DFT results

Compound  Space group  System  Functional  Remark  b(¹⁹⁵Pt) (A∥ = a_iso + 2b) [MHz]
zinc-blende Si0.5Ge0.5  -  Pt dopant on a Si site, an ordered alloy, charge +1, spin 1/2, about C3v symmetry, nucleus: Pt with 4 Ge at 2.42 to 2.43 Å, part of the defect and with the most spin  r²SCAN on HSE06 geometries  transition-metal guests' couplings missed their lab check; sensitive to the k-mesh; the orbital term is left out, and may be large; in a test radical the isotropic part was over 25% off the all-electron value  236
rutile TiO2  #136  Pt dopant on a Ti site, charge +2, spin 1, about C1 symmetry, nucleus: Pt with 6 O at 1.91 to 1.97 Å, part of the defect, 1.91 Å from the atom with the most spin  DD-PBE0 on HSE06 geometries  transition-metal guests' couplings missed their lab check; the orbital term is left out, and may be large  67.1